Computed values

* Sr₂TiSnO₆ [I4/m, No. 87]: HSE06 hybrid DFT (remark: doubtful: it includes the strain energy of another functional's geometry) mixing energy relative to SrTiO₃ and SrSnO₃ in the I4/mcm structure 4.542 meV/atom